{"compound": "monoclinic ZrO2", "space_group": "P21/c", "system": "Nb on Zr's site next to Sr on Zr's site, charge -2, spin 1/2, about C1 symmetry, nucleus: Sr with 7 O at 2.29 to 2.48 Å, part of the defect, 3.34 Å from the atom with the most spin", "method": "PBEsol on HSE06 geometries", "⁸⁷Sr quadrupole coupling e²Qq/h [MHz]": 39.0, "net spin within the atom's Voronoi cell [electrons]": 0.001}